| formula | symmetry | theory | remark | highest optical phonon frequency at Γ [cm^-1] |
|---|---|---|---|---|
| In3Ga2AsSb4 | Imm2 | MACE-MPA-0+D3(BJ) (machine-learned potential) | without LO-TO splitting | 210 |
| InN2Sc | Pmc21, no. 26 | PET-OMAD-S (machine-learned potential) | without LO-TO splitting | 597 |
| Pd5Se4 | P21/c, no. 14 | PET-OMAD-S (machine-learned potential) | without LO-TO splitting | 243 |
| W3GaAl3Ge2 | C2 | PBEsol | without LO-TO splitting | 378 |
| HfPt2 | I4/mmm, no. 139 | PET-OMAD-S (machine-learned potential) | without LO-TO splitting | 155 |
| Ti2Pd2In | P4/mbm | PET-MAD-S 1.6 (machine-learned potential) | without LO-TO splitting | 268 |
| AsSe3Tl | P21, no. 4 | PBEsol | without LO-TO splitting | 272 |
| Cu2PdPt8 | C2/m, no. 12 | PBEsol | without LO-TO splitting | 206 |
| Mo4ReS8Se2 | Cm, no. 8 | rVV10 | without LO-TO splitting | 405 |
| Ge6MoVW | Fmm2, no. 42 | PET-OMat-S (machine-learned potential) | without LO-TO splitting | 255 |
| BaPdP | P-6m2 | PET-MAD-S 1.6 (machine-learned potential) | without LO-TO splitting | 252 |
| CuRbTe3 | C2/c, no. 15 | PBEsol | without LO-TO splitting | 189 |
| Ge3LaPt | P2/m, no. 10 | PBEsol | without LO-TO splitting | 269 |
| Al2Hf3Nb | P-3m1, no. 164 | PBEsol | without LO-TO splitting | 315 |
| As2In5P3 | C2, no. 5 | PBEsol | without LO-TO splitting | 326 |
| Ta2VSi2 | P4/mbm | PBEsol | without LO-TO splitting | 503 |